Compound & Symmetry & Method & Remark & Calculated band gap narrowing due to unoccupied surface states [eV] & Calculated band gap narrowing due to occupied surface states [eV] & Calculated combined extension of occupied and unoccupied surface states into the gap [eV] \\
\hline
Zn$_2$TaN$_3$ & Cmc2$_1$, #36 & a search for surface states (r2SCAN) & - & 0.03 & 0.04 & 0.07 \\
ordered inverse spinel Zn$_2$TiO$_4$ & - & a search for surface states (r2SCAN) & may differ on a face or cut of like energy & 0.00 & 0.28 & 0.28 \\
sulvanite Cu$_3$NbS$_4$ & P-43m, #215 & a search for surface states (r2SCAN+rVV10) & - & 0.22 & 0.00 & 0.22 \\
Cu2Cd3P10 & R3m & a search for surface states (r2SCAN) & a learned potential puts a cut that couldn't be used 0.06 J/m² lower & 0.20 & 0.17 & 0.36 \\